Simulation summary

CsNa₃Cl₄ [Pm-3m, no. 221] was studied in GGA-PBEsol, where its effective mass of electrons equals 0.43 mₑ.